KNdMnWO6 (space group P21) | r²SCAN+U (remark: 4f moments left out) | site magnetic moment (max.): 4.17 μ_B | μ_0M: 0.00 T | magnetic energy difference ΔE = E_other − E_FM (lowest-energy other order): -4 meV per magnetic atom
GaCo4Fe7 (space group No. 123) | r2SCAN meta-GGA | site magnetic moment (max.): 2.99 μ_B | μ_0M: 2.14 T | magnitude of the spin polarization at the Fermi level: 19 % | magnetic energy difference ΔE = E_other − E_FM (lowest-energy other order): 147 meV per magnetic atom
Mn3NiY4O12 (space group No. 2) | r²SCAN+U | site magnetic moment (max.): 3.34 μ_B | μ_0M: 0.68 T | magnetic energy difference ΔE = E_other − E_FM (lowest-energy other order): 9 meV per magnetic atom
Co7Mn2Mg3 (space group No. 166) | r2SCAN meta-GGA | site magnetic moment (max.): 3.42 μ_B | μ_0M: 1.32 T | magnitude of the spin polarization at the Fermi level: 57 % | magnetic energy difference ΔE = E_other − E_FM (lowest-energy other order): 31 meV per magnetic atom
La3Co2Sn7 (space group Cmmm) | r2SCAN meta-GGA | site magnetic moment (max.): 0.71 μ_B | μ_0M: 0.05 T | magnitude of the spin polarization at the Fermi level: 26 % | magnetic energy difference ΔE = E_other − E_FM (lowest-energy other order): 7 meV per magnetic atom
RuGaO4 (space group No. 14) | r2SCAN meta-GGA | site magnetic moment (max.): 1.40 μ_B | μ_0M: 0.00 T | magnetic energy difference ΔE = E_other − E_FM (lowest-energy other order): -153 meV per magnetic atom
MnMo2WB4 (space group No. 44) | r2SCAN meta-GGA | site magnetic moment (max.): 2.56 μ_B | μ_0M: 0.00 T | magnitude of the spin polarization at the Fermi level: 0.00 % | magnetic energy difference ΔE = E_other − E_FM (lowest-energy other order): -29 meV per magnetic atom
chromium(II) phosphate (space group No. 14) | r²SCAN+U | site magnetic moment (max.): 3.16 μ_B | μ_0M: 0.00 T | magnetic energy difference ΔE = E_other − E_FM (lowest-energy other order): -20 meV per magnetic atom
Ir5Fe3 (space group No. 65) | r2SCAN meta-GGA | site magnetic moment (max.): 3.24 μ_B | μ_0M: 0.00 T | magnitude of the spin polarization at the Fermi level: 0.00 % | magnetic energy difference ΔE = E_other − E_FM (lowest-energy other order): -130 meV per magnetic atom
MgCoF6 (space group R-3) | r²SCAN+U (remark: the magnetic order is undecided) | site magnetic moment (max.): 0.88 μ_B | μ_0M: 0.00 T | magnetic energy difference ΔE = E_other − E_FM (lowest-energy other order): 0.0 meV per magnetic atom
Hf3ZrN3 (space group I-43m) | r2SCAN meta-GGA (remark: the magnetic order is undecided) | site magnetic moment (max.): 0.12 μ_B | μ_0M: 0.06 T | magnitude of the spin polarization at the Fermi level: 12 %
GaCo8Ge7 (space group No. 146) | r2SCAN meta-GGA | site magnetic moment (max.): 0.93 μ_B | μ_0M: 0.00 T | magnitude of the spin polarization at the Fermi level: 0.00 % | magnetic energy difference ΔE = E_other − E_FM (lowest-energy other order): -9 meV per magnetic atom
Sr2CrNbO6 (space group P63/mmc) | r²SCAN+U | site magnetic moment (max.): 2.31 μ_B | μ_0M: 0.00 T | magnetic energy difference ΔE = E_other − E_FM (lowest-energy other order): -85 meV per magnetic atom
RbCs6S (space group No. 15) | r2SCAN meta-GGA | site magnetic moment (max.): 0.02 μ_B | μ_0M: 0.00 T | magnitude of the spin polarization at the Fermi level: 0.00 %
TiV2 (space group I4/mmm) | r2SCAN meta-GGA | site magnetic moment (max.): 1.78 μ_B | μ_0M: 0.00 T | magnitude of the spin polarization at the Fermi level: 0.00 % | magnetic energy difference ΔE = E_other − E_FM (lowest-energy other order): -99 meV per magnetic atom
InCo (space group No. 129) | DFT (PBEsol) (remark: the magnetic order is undecided) | site magnetic moment (max.): 1.55 μ_B | μ_0M: 0.48 T | magnitude of the spin polarization at the Fermi level: 47 % | magnetic energy difference ΔE = E_other − E_FM (lowest-energy other order): 2 meV per magnetic atom
CrAl3O6 (space group No. 146) | r²SCAN+U | site magnetic moment (max.): 2.42 μ_B | μ_0M: 0.00 T | magnetic energy difference ΔE = E_other − E_FM (lowest-energy other order): -2 meV per magnetic atom
Ga5Co3Sc2 (space group No. 72) | r2SCAN meta-GGA | site magnetic moment (max.): 0.87 μ_B | μ_0M: 0.00 T | magnitude of the spin polarization at the Fermi level: 0.00 % | magnetic energy difference ΔE = E_other − E_FM (lowest-energy other order): -5 meV per magnetic atom
Fe10YSi2 (space group No. 12) | r2SCAN meta-GGA | site magnetic moment (max.): 2.79 μ_B | μ_0M: 1.68 T | magnitude of the spin polarization at the Fermi level: 34 % | magnetic energy difference ΔE = E_other − E_FM (lowest-energy other order): 145 meV per magnetic atom [experiment: Fe10YSi2 (ThMn12 type, I4/mmm): saturation moment per atom 1.004 μB (293 K)]
orthorhombic dichromium boride | r2SCAN meta-GGA | site magnetic moment (max.): 1.15 μ_B | μ_0M: 0.00 T | magnitude of the spin polarization at the Fermi level: 0.00 % | magnetic energy difference ΔE = E_other − E_FM (lowest-energy other order): -11 meV per magnetic atom
CaY3 (space group P-6m2) | r²SCAN+rVV10 (remark: the magnetic order is undecided) | site magnetic moment (max.): 0.33 μ_B | μ_0M: 0.02 T | magnitude of the spin polarization at the Fermi level: 21 % | magnetic energy difference ΔE = E_other − E_FM (lowest-energy other order): -8 meV per magnetic atom
ScTiVO4 (space group P41) | r²SCAN+U | site magnetic moment (max.): 2.13 μ_B | μ_0M: 0.00 T | magnetic energy difference ΔE = E_other − E_FM (lowest-energy other order): -58 meV per magnetic atom
Pd5Co (space group No. 12) | r2SCAN meta-GGA | site magnetic moment (max.): 2.37 μ_B | μ_0M: 0.49 T | magnitude of the spin polarization at the Fermi level: 68 % | magnetic energy difference ΔE = E_other − E_FM (lowest-energy other order): 49 meV per magnetic atom
manganese orthosilicate (space group No. 148) | r2SCAN meta-GGA | site magnetic moment (max.): 3.96 μ_B | μ_0M: 0.00 T | magnetic energy difference ΔE = E_other − E_FM (lowest-energy other order): -114 meV per magnetic atom [experiment: Mn2SiO4 (tephroite, Pnma): ordered moment 2.56 μB (single crystal, for Mn, 20 K, M1 site, antiferromagnetic component, in applied magnetic field, polarized neutron diffraction)]